Within HSE06 hybrid DFT, S replacing O (SO) in wurtzite zinc(II) oxide (space group P6_3mc) (charge +1, spin 1/2, about C1 symmetry, nucleus: Zn with 3 O at 1.93 to 1.94 Å and 1 S at 2.28 Å, 2.28 Å from the atom with the most spin, the higher in isotropic coupling's size of 2 such) (remark: this charge is never the stable one; not fully relaxed; probably depends on the cell's size; sensitive to the k-mesh) is found to have a quadrupole coupling eQVzz/h of ⁶⁷Zn of 27.1 MHz, a field-gradient asymmetry η of 0.29, a net spin on the atom (in its Voronoi cell) of 0.032 electrons, a net s spin on the atom (in its PAW sphere) of -0.006 electrons, a net p spin on the atom (in its PAW sphere) of 0.006 electrons and a net d spin on the atom (in its PAW sphere) of 0.029 electrons.